First-principles data

At the r²SCAN+rVV10 level, a (152)-oriented surface of Ge$_{2}$Te$_{2}$S (#36) shows a surface energy of 0.4 J/m².
According to DFT-r2SCAN, Ba$_{2}$BiIrO$_{6}$ (#148) has a bulk modulus of 137 GPa.